DFT results

Task: estimate the r²SCAN with spin-orbit coupling, by independent particles and with the shift to G0W0's gap result for ordered In0.25Ga0.75N (No. 186) (gap: G0W0, wavelength: 589, thickness: 500).
Answer: polarization anisotropy of the absorption onset with spin-orbit coupling 0.09 eV, absorption coefficient α at λ = 589 nm (SOC included) 0.00 per μm, maximum theoretical photovoltaic efficiency of a 500 nm thick absorber layer including spin-orbit coupling 12.4 % and ε∞ (IPA+SOC) 5.29